Simulation summary

| crystal | space group | method | Bader volume averaged over Y sites [Å³] | Bader volume averaged over Mg sites [Å³] | Bader volume averaged over Si sites [Å³] |
|---|---|---|---|---|---|
| Y6Mg23Si | Fm-3m, no. 225 | DFT-r2SCAN | 21.2 | 24.6 | 37.2 |